First-principles data

[r2SCAN meta-GGA] PtAl2 (#225), fluorite structure, equibiaxial tensile strain in the (110) plane, relaxed along the plane normal: stiffness of the softest long-wavelength acoustic wave (at 3% biaxial strain) = 13.6 GPa
[r2SCAN meta-GGA] Ru (#194), shear plane (0001), shear direction [2-1-10], remaining stresses zero (remark: past the first instability in r2SCAN): stiffness of the softest long-wavelength acoustic wave (at 10.5% shear strain) = 88.6 GPa, stiffness of the softest long-wavelength acoustic wave (at 14% shear strain) = 31.3 GPa